Simulation summary

- Y2CdSe4 in Fd-3m, at 1.5 GPa: PBEsol volume per atom 27 Å3/atom